Simulation summary

At the PBEsol + Boltzmann transport level, half-Heusler MgPdSb (remark: the same calculation in r2SCAN missed its lab check) shows a phonon-limited electrical resistivity at 295 K of 9.83 μΩ cm, a phonon-limited electrical resistivity at 373 K of 12.6 μΩ cm and a phonon-limited electrical resistivity at 673 K of 23.0 μΩ cm.